Simulation summary

With SevenNet-0 (machine-learned potential), we obtain for tetragonal AlNi4PZn (P4/mmm) a Voigt–Reuss–Hill shear modulus of 40.62 GPa, a VRH Young's modulus of 112.5 GPa, an elastic stiffness constant C11 of 203.6 GPa, an elastic stiffness constant C12 of 146.9 GPa, an elastic stiffness constant C13 of 134.7 GPa and an elastic stiffness constant C33 of 228.7 GPa.
Calculations on monoclinic AlCsSe2 (C2/c) with PET-OMAD-S (machine-learned potential) yield a Voigt–Reuss–Hill shear modulus of 8.03 GPa, a VRH Young's modulus of 20.19 GPa, a VRH Poisson's ratio of 0.258, a longitudinal acoustic velocity (polycrystalline average) of 2.488 km s⁻¹, an isotropic aggregate VS of 1.421 km s⁻¹ and a ΘD (elastic) of 146.3 K.
Calculations on trigonal BaPb2Te3 (P-3m1) with PET-OMAD-S (machine-learned potential) yield a Voigt–Reuss–Hill shear modulus of 19.51 GPa, a VRH Young's modulus of 49.76 GPa, an elastic stiffness constant C11 of 61.39 GPa, an elastic stiffness constant C12 of 19.08 GPa, an elastic stiffness constant C13 of 29.98 GPa and an elastic stiffness constant C33 of 51.54 GPa.
With PBEsol, we obtain for orthorhombic ordered Zn0.25Mg0.75Se0.25Te0.25S0.5 (Pmm2) a Voigt–Reuss–Hill shear modulus of 17.64 GPa, a VRH Young's modulus of 47.54 GPa, an ω_max(Γ) of the simulation cell of 326.8 cm^-1, a formation energy referenced to the Pmm2 phases of ZnMg3SeTe3 and ZnMg3SeS3 of 35.23 meV/atom, a VRH Poisson's ratio of 0.347 and a longitudinal acoustic velocity (polycrystalline average) of 4.694 km s⁻¹.
Calculations on CuNb2Sb3 (P-4m2) with PET-OMAD-S (machine-learned potential) yield a Voigt–Reuss–Hill shear modulus of 69.76 GPa, a VRH Young's modulus of 176.6 GPa, an elastic stiffness constant C11 of 179.0 GPa, an elastic stiffness constant C12 of 112.1 GPa, an elastic stiffness constant C13 of 80.70 GPa and an elastic stiffness constant C33 of 226.1 GPa.
Calculations on orthorhombic AlRuTaTi (Pmmm) with PET-MAD-S 1.6 (machine-learned potential) (remark: doubtful: it relaxed to a cell whose proportions differ from the given one's by over 8%) yield a Voigt–Reuss–Hill shear modulus of 70.97 GPa, a VRH Young's modulus of 186.9 GPa, a VRH Poisson's ratio of 0.317, a longitudinal acoustic velocity (polycrystalline average) of 5.235 km s⁻¹, an isotropic aggregate VS of 2.711 km s⁻¹ and a ΘD (elastic) of 363.6 K.
With r²SCAN, we obtain for WCo3AlCu (I4/mmm) (remark: doubtful) a Voigt–Reuss–Hill shear modulus of 93.39 GPa, a VRH Young's modulus of 237.8 GPa, an ω_max(Γ) of the simulation cell of 347.4 cm^-1, a VRH Poisson's ratio of 0.273, a longitudinal acoustic velocity (polycrystalline average) of 5.348 km s⁻¹ and an isotropic aggregate VS of 2.987 km s⁻¹.
With MACE-MPA-0 (machine-learned potential), we obtain for tetragonal ordered TiMoGe0.5Si0.5 (P4mm) (remark: doubtful: the cell is unstable against strain in DFT) a Voigt–Reuss–Hill shear modulus of 50.24 GPa, a VRH Young's modulus of 139.4 GPa, an elastic stiffness constant C11 of 254.7 GPa, an elastic stiffness constant C12 of 248.9 GPa, an elastic stiffness constant C13 of 118.7 GPa and an elastic stiffness constant C33 of 384.3 GPa.